[r²SCAN on r²SCAN+rVV10 geometries] bare β-Si3N4(0001), intact adsorbed SiF4, coverage 0.67 per nm² (remark: the surface is metastable, as it has a lower form; partly dissociated, with a bond stretched by over 18%; at best metastable, as a reacted form is lower): adsorbate-induced vacuum level shift relative to the adsorbate-free surface = 0.02 eV
[r²SCAN on r²SCAN+rVV10 geometries] monoclinic HfO2(001) after amination, with bridge-bonded NH2 at 3.8 nm⁻² and bridge-bonded OH at 3.8 nm⁻², reacted ClF3 (split into ClF (with no bond to the surface) and 2 × F (on Hf)), θ = 0.95 nm⁻² (remark: the surface is metastable, as it has a lower form; other products may be lower): adsorbate-induced vacuum level shift relative to the adsorbate-free surface = 0.22 eV